Relaxed structures from a DFT study of Ta at the Σ5 (210)[001] symmetric tilt grain boundary in bcc W

They can include metastable forms and reference structures, such as a clean host or a free molecule. Learned potentials proposed many of the starting structures, and made any amorphous part.

A periodic cell (TaW145), relaxed in r2SCAN with the first 21 atoms held:
146
Lattice="12.676 0 0 0 7.0861 0 0 0 26.4684" pbc="T T T"
W 3.169 1.642 0
W 10.769 1.749 0.143
W 0.669 1.755 0.319
W 5.544 4.136 1.034
W 2.366 4.169 1.057
W 8.754 4.179 1.052
W 11.907 4.211 1.064
W 7.132 6.47 1.429
W 4.016 6.428 1.463
W 10.299 6.393 1.517
W 0.834 6.362 1.565
W 5.504 6.362 24.903
W 2.322 6.428 25.006
W 8.715 6.393 24.951
W 11.882 6.47 25.039
W 0.794 4.136 25.435
W 3.972 4.169 25.412
W 7.107 4.211 25.404
W 10.26 4.179 25.416
W 5.669 1.755 26.15
W 8.245 1.749 26.325
W 5.564 1.444 2.296
W 8.789 1.416 2.394
W 2.386 1.396 2.486
W 11.906 1.381 2.522
W 0.803 3.531 3.138
W 3.969 3.546 3.105
W 10.341 3.545 3.121
W 7.162 3.55 3.092
W 5.573 5.703 3.704
W 8.741 5.695 3.741
W 2.4 5.681 3.766
W 11.908 5.678 3.786
W 0.815 0.696 4.533
W 3.993 0.7 4.483
W 7.153 0.707 4.457
W 10.319 0.7 4.513
W 2.399 2.837 5.239
W 5.569 2.84 5.182
W 8.741 2.839 5.206
W 11.907 2.84 5.261
W 0.816 4.967 5.917
W 3.985 4.967 5.883
W 7.154 4.972 5.869
W 10.323 4.969 5.901
W 5.569 0.006 6.578
W 8.738 0.004 6.601
W 2.4 7.083 6.628
W 11.908 7.081 6.651
W 3.983 2.118 7.332
W 7.154 2.121 7.314
W 0.815 2.119 7.359
W 10.323 2.12 7.351
W 5.569 4.249 7.97
W 11.908 4.25 8.048
W 2.402 4.252 8.023
W 8.737 4.251 7.991
W 3.982 6.387 8.72
W 7.152 6.393 8.697
W 10.329 6.386 8.746
W 0.815 6.385 8.782
W 5.572 1.409 9.446
W 2.406 1.398 9.483
W 8.73 1.405 9.465
W 11.9 1.39 9.518
W 0.822 3.531 10.143
W 4.005 3.544 10.108
W 10.302 3.542 10.125
W 7.139 3.558 10.093
W 5.568 5.705 10.712
W 8.719 5.69 10.745
W 2.465 5.659 10.837
W 11.875 5.629 10.928
W 3.963 0.694 11.714
W 7.171 0.73 11.675
W 10.348 0.664 11.767
Ta 0.792 0.616 11.866
W 2.434 2.921 12.188
W 5.57 2.878 12.171
W 8.701 2.923 12.178
W 11.867 2.974 12.211
W 7.009 5.336 12.914
W 4.44 5.346 13.101
W 9.503 5.453 13.232
W 1.918 5.317 13.387
W 12.005 5.335 13.552
W 0.767 2.876 14.3
W 3.928 2.913 14.293
W 10.302 2.923 14.296
W 7.129 2.956 14.27
W 5.548 0.619 14.665
W 8.656 0.66 14.697
W 2.383 0.701 14.761
W 11.834 0.733 14.802
W 7.109 5.644 15.531
W 3.886 5.674 15.635
W 10.283 5.693 15.722
W 0.766 5.713 15.758
W 5.513 3.539 16.332
W 8.703 3.543 16.343
W 2.334 3.547 16.36
W 11.87 3.561 16.376
W 7.101 1.386 16.942
W 0.765 1.414 17.025
W 3.933 1.395 16.98
W 10.274 1.409 17.005
W 5.521 6.382 17.695
W 8.68 6.389 17.719
W 2.355 6.39 17.75
W 11.859 6.394 17.769
W 3.932 4.25 18.445
W 7.104 4.249 18.422
W 0.766 4.25 18.498
W 10.275 4.253 18.476
W 2.35 2.12 19.139
W 5.519 2.118 19.108
W 8.688 2.122 19.12
W 11.857 2.123 19.153
W 3.935 7.085 19.839
W 7.104 7.083 19.816
W 0.765 0.007 19.89
W 10.274 0.005 19.866
W 2.352 4.969 20.586
W 5.521 4.968 20.553
W 8.69 4.971 20.568
W 11.859 4.972 20.599
W 3.937 2.837 21.23
W 7.105 2.84 21.208
W 0.766 2.841 21.287
W 10.271 2.84 21.261
W 5.521 0.696 21.935
W 2.342 0.702 21.987
W 8.694 0.7 21.957
W 11.859 0.708 22.011
W 3.938 5.683 22.702
W 7.106 5.678 22.682
W 10.274 5.694 22.728
W 0.766 5.704 22.764
W 5.535 3.531 23.331
W 8.673 3.545 23.347
W 2.368 3.548 23.364
W 11.852 3.55 23.376
W 7.107 1.381 23.947
W 3.952 1.398 23.983
W 10.224 1.416 24.073
W 0.773 1.445 24.173

A periodic cell (TaW145), relaxed in r2SCAN with the first 21 atoms held:
146
Lattice="12.676 0 0 0 7.0861 0 0 0 26.4684" pbc="T T T"
W 3.169 1.642 0
W 10.769 1.749 0.143
W 0.669 1.755 0.319
W 5.544 4.136 1.034
W 2.366 4.169 1.057
W 8.754 4.179 1.052
W 11.907 4.211 1.064
W 7.132 6.47 1.429
W 4.016 6.428 1.463
W 10.299 6.393 1.517
W 0.834 6.362 1.565
W 5.504 6.362 24.903
W 2.322 6.428 25.006
W 8.715 6.393 24.951
W 11.882 6.47 25.039
W 0.794 4.136 25.435
W 3.972 4.169 25.412
W 7.107 4.211 25.404
W 10.26 4.179 25.416
W 5.669 1.755 26.15
W 8.245 1.749 26.325
W 5.561 1.444 2.296
W 8.783 1.417 2.396
W 2.381 1.397 2.484
W 11.898 1.382 2.522
W 0.795 3.532 3.136
W 3.965 3.546 3.103
W 10.332 3.545 3.123
W 7.156 3.551 3.094
W 5.567 5.703 3.705
W 8.731 5.695 3.744
W 2.391 5.682 3.762
W 11.895 5.679 3.785
W 0.801 0.696 4.53
W 3.986 0.701 4.479
W 7.145 0.708 4.461
W 10.305 0.701 4.515
W 2.386 2.838 5.23
W 5.561 2.84 5.182
W 8.728 2.84 5.215
W 11.891 2.84 5.261
W 0.797 4.968 5.911
W 3.974 4.97 5.877
W 7.143 4.97 5.875
W 10.305 4.97 5.906
W 2.384 0.001 6.615
W 5.561 0.006 6.578
W 8.721 0.001 6.614
W 11.881 7.082 6.651
W 3.969 2.12 7.319
W 7.139 2.12 7.327
W 0.792 2.119 7.357
W 10.3 2.121 7.352
W 5.552 4.249 7.97
W 2.381 4.251 8
W 8.716 4.252 8.014
W 11.882 4.251 8.047
W 3.965 6.393 8.703
W 7.136 6.389 8.714
W 0.785 6.388 8.75
W 10.299 6.386 8.777
W 5.544 1.409 9.447
W 2.381 1.405 9.468
W 8.706 1.4 9.479
W 11.885 1.392 9.518
W 0.807 3.543 10.128
W 7.105 3.546 10.105
W 10.287 3.533 10.139
W 3.968 3.556 10.096
W 2.39 5.692 10.749
W 5.54 5.703 10.711
W 8.644 5.66 10.834
W 11.914 5.632 10.925
W 3.942 0.726 11.678
W 7.146 0.699 11.713
W 0.759 0.665 11.768
Ta 10.31 0.618 11.862
W 2.399 2.908 12.179
W 5.529 2.884 12.172
W 8.667 2.935 12.189
W 11.908 2.972 12.21
W 4.072 5.33 12.919
W 6.636 5.368 13.099
W 1.567 5.424 13.228
W 9.15 5.333 13.391
W 11.741 5.335 13.547
W 0.779 2.916 14.301
W 7.155 2.922 14.29
W 10.314 2.881 14.296
W 3.953 2.952 14.272
W 5.529 0.622 14.668
W 2.418 0.658 14.699
W 8.691 0.704 14.757
W 11.915 0.732 14.802
W 3.956 5.644 15.534
W 7.179 5.676 15.636
W 0.785 5.693 15.718
W 10.305 5.712 15.759
W 2.367 3.542 16.347
W 5.554 3.54 16.332
W 8.736 3.548 16.357
W 11.877 3.561 16.375
W 3.961 1.385 16.947
W 0.794 1.407 17.01
W 7.129 1.398 16.974
W 10.304 1.415 17.019
W 2.384 6.387 17.725
W 5.54 6.382 17.697
W 8.711 6.392 17.743
W 11.889 6.394 17.769
W 3.957 4.249 18.428
W 7.129 4.25 18.439
W 0.791 4.252 18.482
W 10.3 4.251 18.492
W 2.372 2.12 19.128
W 5.536 2.118 19.107
W 8.711 2.12 19.131
W 11.883 2.123 19.153
W 3.95 7.083 19.825
W 7.118 7.084 19.83
W 0.791 0.006 19.881
W 10.3 0.006 19.876
W 2.369 4.969 20.579
W 5.534 4.968 20.554
W 8.707 4.971 20.575
W 11.881 4.972 20.599
W 3.949 2.838 21.224
W 7.117 2.839 21.214
W 0.784 2.841 21.279
W 10.289 2.84 21.268
W 5.529 0.696 21.935
W 2.356 0.703 21.981
W 8.707 0.699 21.963
W 11.876 0.708 22.011
W 3.946 5.683 22.698
W 7.114 5.678 22.686
W 10.289 5.694 22.732
W 0.779 5.704 22.759
W 5.541 3.531 23.331
W 8.68 3.545 23.349
W 2.375 3.547 23.362
W 11.862 3.55 23.376
W 7.113 1.381 23.947
W 3.957 1.397 23.983
W 10.232 1.416 24.076
W 0.782 1.444 24.171

A periodic cell (TaW145), relaxed in r2SCAN with the first 21 atoms held:
146
Lattice="12.676 0 0 0 7.0861 0 0 0 26.4684" pbc="T T T"
W 3.169 1.642 0
W 10.769 1.749 0.143
W 0.669 1.755 0.319
W 5.544 4.136 1.034
W 2.366 4.169 1.057
W 8.754 4.179 1.052
W 11.907 4.211 1.064
W 7.132 6.47 1.429
W 4.016 6.428 1.463
W 10.299 6.393 1.517
W 0.834 6.362 1.565
W 5.504 6.362 24.903
W 2.322 6.428 25.006
W 8.715 6.393 24.951
W 11.882 6.47 25.039
W 0.794 4.136 25.435
W 3.972 4.169 25.412
W 7.107 4.211 25.404
W 10.26 4.179 25.416
W 5.669 1.755 26.15
W 8.245 1.749 26.325
W 5.564 1.444 2.296
W 8.79 1.416 2.394
W 2.386 1.396 2.486
W 11.906 1.381 2.521
W 0.804 3.53 3.138
W 3.969 3.546 3.105
W 7.162 3.55 3.091
W 10.341 3.544 3.121
W 5.573 5.702 3.704
W 8.741 5.694 3.741
W 2.4 5.68 3.766
W 11.909 5.678 3.786
W 0.816 0.695 4.534
W 3.993 0.699 4.482
W 7.153 0.706 4.458
W 10.319 0.698 4.511
W 2.4 2.835 5.24
W 5.569 2.839 5.183
W 8.741 2.839 5.205
W 11.907 2.839 5.259
W 0.817 4.965 5.915
W 3.985 4.966 5.884
W 7.154 4.97 5.869
W 10.323 4.969 5.9
W 5.569 0.003 6.576
W 8.738 0.003 6.601
W 2.401 7.08 6.628
W 11.909 7.081 6.652
W 3.984 2.116 7.33
W 7.152 2.12 7.316
W 10.322 2.119 7.346
W 0.817 2.115 7.363
W 2.404 4.247 8.025
W 5.568 4.248 7.968
W 11.908 4.246 8.046
W 8.737 4.251 7.989
W 3.981 6.388 8.73
W 7.154 6.391 8.696
W 10.331 6.387 8.747
W 0.812 6.379 8.77
W 5.577 1.412 9.436
W 2.391 1.394 9.487
W 8.74 1.405 9.463
W 11.903 1.383 9.526
W 0.817 3.537 10.137
W 3.999 3.525 10.117
W 10.306 3.541 10.123
W 7.141 3.56 10.092
W 5.575 5.691 10.708
W 8.726 5.69 10.743
W 2.435 5.65 10.835
W 11.892 5.644 10.932
W 7.17 0.736 11.662
W 0.79 0.622 11.797
Ta 3.958 0.667 11.803
W 10.356 0.665 11.771
W 2.395 2.935 12.196
W 5.59 2.886 12.178
W 8.708 2.929 12.178
W 11.876 2.956 12.202
W 7.011 5.361 12.914
W 4.437 5.268 13.108
W 9.509 5.451 13.231
W 1.92 5.369 13.382
W 12.013 5.34 13.543
W 0.764 2.886 14.303
W 3.916 2.898 14.292
W 10.307 2.923 14.292
W 7.137 2.963 14.27
W 5.548 0.625 14.673
W 8.66 0.662 14.698
W 2.356 0.706 14.773
W 11.838 0.727 14.792
W 7.108 5.649 15.531
W 3.88 5.679 15.638
W 10.289 5.694 15.717
W 0.765 5.707 15.76
W 5.512 3.543 16.329
W 8.704 3.545 16.343
W 2.331 3.548 16.362
W 11.868 3.56 16.376
W 7.1 1.389 16.94
W 0.764 1.413 17.026
W 3.933 1.398 16.986
W 10.274 1.409 17.003
W 5.521 6.384 17.697
W 8.681 6.39 17.718
W 2.354 6.391 17.752
W 11.858 6.395 17.77
W 3.933 4.252 18.446
W 7.104 4.25 18.42
W 0.766 4.251 18.5
W 10.274 4.254 18.476
W 2.35 2.121 19.14
W 5.52 2.12 19.108
W 8.688 2.123 19.119
W 11.857 2.123 19.154
W 3.936 0 19.841
W 7.104 7.084 19.815
W 0.765 0.008 19.891
W 10.273 0.006 19.866
W 2.352 4.97 20.587
W 5.521 4.969 20.553
W 8.69 4.972 20.568
W 11.859 4.973 20.6
W 3.937 2.838 21.231
W 7.105 2.84 21.207
W 0.766 2.842 21.287
W 10.271 2.84 21.261
W 5.521 0.697 21.935
W 2.342 0.702 21.987
W 8.694 0.701 21.957
W 11.859 0.708 22.011
W 3.939 5.684 22.703
W 7.106 5.679 22.682
W 10.274 5.695 22.728
W 0.766 5.705 22.765
W 5.535 3.531 23.331
W 8.673 3.546 23.347
W 2.368 3.548 23.364
W 11.852 3.55 23.376
W 7.107 1.381 23.947
W 3.952 1.398 23.983
W 10.224 1.416 24.073
W 0.773 1.445 24.173

A periodic cell (TaW145), relaxed in r2SCAN with the first 21 atoms held:
146
Lattice="12.676 0 0 0 7.0861 0 0 0 26.4684" pbc="T T T"
W 3.169 1.642 0
W 10.769 1.749 0.143
W 0.669 1.755 0.319
W 5.544 4.136 1.034
W 2.366 4.169 1.057
W 8.754 4.179 1.052
W 11.907 4.211 1.064
W 7.132 6.47 1.429
W 4.016 6.428 1.463
W 10.299 6.393 1.517
W 0.834 6.362 1.565
W 5.504 6.362 24.903
W 2.322 6.428 25.006
W 8.715 6.393 24.951
W 11.882 6.47 25.039
W 0.794 4.136 25.435
W 3.972 4.169 25.412
W 7.107 4.211 25.404
W 10.26 4.179 25.416
W 5.669 1.755 26.15
W 8.245 1.749 26.325
W 5.563 1.443 2.296
W 8.789 1.416 2.395
W 2.386 1.395 2.485
W 11.905 1.38 2.521
W 0.802 3.53 3.138
W 3.969 3.546 3.104
W 7.161 3.549 3.092
W 10.34 3.544 3.12
W 5.573 5.701 3.704
W 8.739 5.693 3.741
W 2.399 5.681 3.766
W 11.906 5.677 3.786
W 0.814 0.695 4.532
W 3.993 0.699 4.482
W 7.152 0.705 4.458
W 10.317 0.698 4.513
W 2.398 2.836 5.236
W 5.569 2.838 5.183
W 8.739 2.837 5.208
W 11.905 2.838 5.259
W 0.814 4.966 5.913
W 3.984 4.965 5.881
W 7.153 4.968 5.872
W 10.32 4.967 5.901
W 5.569 0.002 6.577
W 8.736 -0.001 6.601
W 2.398 7.083 6.626
W 11.905 7.081 6.652
W 3.984 2.116 7.331
W 7.151 2.117 7.315
W 0.812 2.116 7.358
W 10.318 2.117 7.351
W 2.4 4.249 8.018
W 5.569 4.246 7.969
W 8.733 4.248 7.995
W 11.904 4.246 8.046
W 3.976 6.387 8.716
W 7.15 6.391 8.709
W 10.331 6.384 8.748
W 0.812 6.382 8.769
W 5.557 1.41 9.438
W 2.391 1.396 9.486
W 8.741 1.403 9.46
W 11.91 1.383 9.526
W 0.819 3.541 10.133
W 3.994 3.546 10.106
W 7.136 3.534 10.105
W 10.309 3.538 10.126
W 5.551 5.686 10.704
W 8.73 5.668 10.745
W 2.439 5.674 10.827
W 11.903 5.644 10.936
W 3.95 0.71 11.706
W 0.788 0.627 11.802
Ta 7.162 0.69 11.765
W 10.354 0.667 11.768
W 2.407 2.932 12.182
W 5.536 2.896 12.183
W 8.724 2.934 12.191
W 11.888 2.962 12.203
W 6.994 5.255 12.931
W 4.415 5.401 13.087
W 9.485 5.478 13.238
W 1.894 5.369 13.369
W 11.991 5.344 13.547
W 0.772 2.891 14.301
W 3.917 2.943 14.288
W 7.13 2.927 14.268
W 10.316 2.929 14.295
W 5.54 0.632 14.681
W 2.383 0.704 14.746
W 8.675 0.676 14.719
W 11.852 0.733 14.793
W 7.118 5.648 15.54
W 3.89 5.678 15.635
W 10.29 5.694 15.724
W 0.77 5.713 15.754
W 5.516 3.544 16.332
W 8.709 3.545 16.343
W 2.336 3.551 16.36
W 11.874 3.563 16.376
W 0.769 1.416 17.022
W 3.937 1.401 16.978
W 7.104 1.39 16.953
W 10.278 1.411 17.006
W 2.358 6.394 17.747
W 5.523 6.386 17.698
W 8.684 6.392 17.721
W 11.862 6.397 17.769
W 3.936 4.254 18.446
W 7.107 4.252 18.421
W 0.769 4.253 18.498
W 10.277 4.255 18.477
W 2.353 2.122 19.138
W 5.521 2.121 19.109
W 8.691 2.124 19.122
W 11.861 2.125 19.153
W 3.937 0.002 19.839
W 7.106 7.085 19.818
W 0.768 0.009 19.89
W 10.277 0.008 19.868
W 2.354 4.971 20.586
W 5.522 4.97 20.554
W 8.692 4.973 20.569
W 11.861 4.974 20.6
W 3.938 2.84 21.23
W 7.106 2.842 21.209
W 0.768 2.843 21.286
W 10.273 2.842 21.262
W 5.522 0.698 21.936
W 2.344 0.704 21.986
W 8.695 0.702 21.958
W 11.861 0.71 22.011
W 3.939 5.685 22.702
W 7.107 5.679 22.683
W 10.276 5.696 22.728
W 0.767 5.705 22.764
W 5.536 3.532 23.331
W 8.674 3.546 23.347
W 2.369 3.549 23.364
W 11.853 3.551 23.377
W 7.108 1.382 23.947
W 3.952 1.398 23.983
W 10.225 1.416 24.074
W 0.775 1.445 24.173

A periodic cell (TaW145), relaxed in r2SCAN with the first 21 atoms held:
146
Lattice="12.676 0 0 0 7.0861 0 0 0 26.4684" pbc="T T T"
W 3.169 1.642 0
W 10.769 1.749 0.143
W 0.669 1.755 0.319
W 5.544 4.136 1.034
W 2.366 4.169 1.057
W 8.754 4.179 1.052
W 11.907 4.211 1.064
W 7.132 6.47 1.429
W 4.016 6.428 1.463
W 10.299 6.393 1.517
W 0.834 6.362 1.565
W 5.504 6.362 24.903
W 2.322 6.428 25.006
W 8.715 6.393 24.951
W 11.882 6.47 25.039
W 0.794 4.136 25.435
W 3.972 4.169 25.412
W 7.107 4.211 25.404
W 10.26 4.179 25.416
W 5.669 1.755 26.15
W 8.245 1.749 26.325
W 5.566 1.444 2.295
W 8.792 1.416 2.394
W 2.388 1.397 2.485
W 11.908 1.381 2.522
W 0.806 3.531 3.138
W 3.971 3.547 3.104
W 10.343 3.545 3.121
W 7.164 3.55 3.091
W 5.576 5.704 3.703
W 8.744 5.695 3.74
W 2.402 5.682 3.766
W 11.912 5.678 3.785
W 0.818 0.696 4.533
W 3.996 0.701 4.481
W 7.156 0.707 4.455
W 10.322 0.699 4.511
W 2.403 2.837 5.239
W 5.574 2.841 5.181
W 8.745 2.839 5.205
W 11.912 2.84 5.26
W 0.821 4.967 5.915
W 3.99 4.967 5.881
W 7.159 4.971 5.869
W 10.329 4.97 5.9
W 5.574 0.005 6.575
W 8.743 0.004 6.599
W 2.405 7.084 6.63
W 11.914 7.082 6.651
W 3.99 2.119 7.328
W 7.159 2.12 7.312
W 10.328 2.12 7.347
W 0.82 2.117 7.361
W 5.575 4.249 7.968
W 8.744 4.25 7.988
W 11.915 4.248 8.048
W 2.41 4.25 8.026
W 3.985 6.388 8.717
W 7.158 6.392 8.697
W 10.339 6.387 8.746
W 0.823 6.38 8.775
W 5.575 1.414 9.436
W 2.406 1.397 9.489
W 8.742 1.406 9.461
W 11.916 1.385 9.526
W 0.827 3.538 10.139
W 4.008 3.548 10.111
W 10.315 3.54 10.125
W 7.15 3.557 10.09
W 5.58 5.711 10.706
W 8.741 5.69 10.734
W 2.46 5.677 10.845
W 11.907 5.644 10.936
W 3.958 0.703 11.688
W 7.171 0.722 11.666
W 0.794 0.615 11.807
W 10.358 0.664 11.764
W 5.581 2.85 12.164
W 2.415 2.912 12.183
W 8.713 2.915 12.175
W 11.883 2.953 12.201
W 7.073 5.32 12.894
Ta 4.472 5.311 13.118
W 9.542 5.458 13.221
W 1.906 5.325 13.389
W 12.027 5.331 13.552
W 0.764 2.868 14.303
W 3.906 2.869 14.292
W 10.305 2.923 14.29
W 7.122 2.962 14.262
W 5.548 0.636 14.687
W 8.656 0.654 14.695
W 2.368 0.681 14.762
W 11.835 0.723 14.796
W 7.08 5.649 15.514
W 3.864 5.678 15.673
W 10.282 5.69 15.719
W 0.76 5.703 15.765
W 5.497 3.543 16.325
W 8.695 3.544 16.337
W 2.324 3.538 16.361
W 11.864 3.555 16.375
W 7.093 1.388 16.935
W 0.758 1.409 17.028
W 3.925 1.396 16.992
W 10.267 1.407 17.001
W 5.516 6.384 17.703
W 8.674 6.388 17.717
W 2.347 6.388 17.757
W 11.852 6.392 17.771
W 7.097 4.25 18.415
W 0.759 4.247 18.502
W 3.926 4.248 18.452
W 10.268 4.251 18.474
W 2.344 2.118 19.142
W 5.515 2.119 19.109
W 8.683 2.123 19.117
W 11.85 2.121 19.153
W 3.931 7.084 19.845
W 7.101 7.083 19.814
W 0.758 0.005 19.894
W 10.267 0.005 19.865
W 2.347 4.968 20.589
W 5.517 4.968 20.554
W 8.685 4.971 20.567
W 11.853 4.971 20.599
W 3.933 2.837 21.233
W 7.101 2.84 21.207
W 0.761 2.84 21.288
W 10.266 2.839 21.261
W 5.519 0.696 21.936
W 2.339 0.702 21.989
W 8.69 0.701 21.956
W 11.855 0.707 22.011
W 3.936 5.683 22.704
W 7.104 5.678 22.682
W 10.271 5.694 22.727
W 0.763 5.704 22.765
W 5.534 3.531 23.331
W 8.671 3.545 23.346
W 2.366 3.547 23.365
W 11.85 3.55 23.376
W 7.106 1.381 23.947
W 3.95 1.398 23.984
W 10.222 1.415 24.074
W 0.771 1.444 24.174

A periodic cell (TaW145), relaxed in r2SCAN with the first 21 atoms held:
146
Lattice="12.676 0 0 0 7.0861 0 0 0 26.4684" pbc="T T T"
W 3.169 1.642 0
W 10.769 1.749 0.143
W 0.669 1.755 0.319
W 5.544 4.136 1.034
W 2.366 4.169 1.057
W 8.754 4.179 1.052
W 11.907 4.211 1.064
W 7.132 6.47 1.429
W 4.016 6.428 1.463
W 10.299 6.393 1.517
W 0.834 6.362 1.565
W 5.504 6.362 24.903
W 2.322 6.428 25.006
W 8.715 6.393 24.951
W 11.882 6.47 25.039
W 0.794 4.136 25.435
W 3.972 4.169 25.412
W 7.107 4.211 25.404
W 10.26 4.179 25.416
W 5.669 1.755 26.15
W 8.245 1.749 26.325
W 5.556 1.444 2.297
W 8.782 1.417 2.393
W 2.382 1.396 2.486
W 11.901 1.381 2.521
W 0.798 3.529 3.137
W 3.963 3.545 3.107
W 10.334 3.545 3.118
W 7.153 3.55 3.091
W 5.56 5.703 3.71
W 8.727 5.695 3.736
W 2.392 5.68 3.77
W 11.901 5.678 3.783
W 0.808 0.694 4.532
W 3.981 0.701 4.488
W 7.136 0.706 4.457
W 10.305 0.698 4.505
W 2.388 2.837 5.245
W 5.553 2.839 5.189
W 8.723 2.84 5.2
W 11.895 2.837 5.253
W 0.803 4.965 5.913
W 3.969 4.966 5.887
W 7.132 4.97 5.869
W 10.306 4.969 5.892
W 5.544 0.004 6.59
W 8.712 0.005 6.591
W 2.388 7.081 6.641
W 11.896 7.082 6.639
W 3.963 2.12 7.337
W 7.128 2.12 7.315
W 10.3 2.118 7.336
W 0.8 2.117 7.356
W 2.379 4.249 8.048
W 5.547 4.25 7.987
W 8.711 4.249 7.975
W 11.881 4.247 8.025
W 3.96 6.386 8.74
W 7.126 6.39 8.7
W 10.297 6.389 8.723
W 0.788 6.383 8.765
W 8.707 1.411 9.449
W 2.373 1.377 9.523
W 5.543 1.408 9.459
W 11.878 1.398 9.491
W 0.769 3.52 10.131
W 3.976 3.527 10.119
W 10.271 3.545 10.112
W 7.136 3.556 10.095
W 8.707 5.704 10.71
W 5.551 5.694 10.757
W 11.83 5.678 10.825
Ta 2.365 5.646 10.973
W 7.114 0.723 11.671
W 10.307 0.699 11.718
W 0.778 0.666 11.813
W 3.95 0.686 11.782
W 2.385 2.933 12.201
W 5.57 2.904 12.176
W 8.701 2.885 12.174
W 11.844 2.923 12.188
W 7.277 5.337 12.929
W 9.869 5.366 13.078
W 4.776 5.396 13.249
W 12.39 5.363 13.356
W 2.276 5.281 13.625
W 0.8 2.872 14.304
W 3.945 2.89 14.301
W 7.122 2.95 14.272
W 10.321 2.929 14.29
W 8.704 0.608 14.669
W 5.584 0.658 14.698
W 2.392 0.721 14.797
W 11.858 0.693 14.75
W 7.123 5.643 15.539
W 10.35 5.666 15.629
W 3.956 5.691 15.729
W 0.783 5.702 15.763
W 5.535 3.536 16.342
W 8.723 3.534 16.337
W 11.899 3.538 16.365
W 2.365 3.55 16.379
W 7.133 1.381 16.945
W 0.787 1.407 17.023
W 3.957 1.401 17.004
W 10.297 1.391 16.981
W 5.556 6.383 17.72
W 8.714 6.377 17.699
W 2.371 6.39 17.768
W 11.873 6.384 17.754
W 7.13 4.244 18.423
W 0.784 4.245 18.499
W 3.956 4.247 18.47
W 10.297 4.246 18.455
W 5.542 2.114 19.116
W 8.711 2.116 19.114
W 11.873 2.116 19.144
W 2.366 2.116 19.151
W 7.132 7.079 19.818
W 0.774 0.003 19.891
W 3.953 7.084 19.855
W 10.291 7.085 19.854
W 2.364 4.967 20.592
W 5.54 4.966 20.559
W 8.709 4.967 20.565
W 11.871 4.966 20.595
W 3.95 2.835 21.24
W 7.123 2.837 21.21
W 0.775 2.838 21.287
W 10.285 2.837 21.254
W 5.535 0.693 21.94
W 2.351 0.699 21.99
W 8.708 0.699 21.955
W 11.868 0.705 22.009
W 3.948 5.681 22.706
W 7.12 5.677 22.684
W 10.284 5.693 22.725
W 0.773 5.702 22.764
W 5.544 3.53 23.333
W 8.682 3.543 23.345
W 2.373 3.545 23.367
W 11.857 3.549 23.375
W 7.115 1.381 23.948
W 3.958 1.397 23.985
W 10.231 1.414 24.073
W 0.777 1.443 24.173
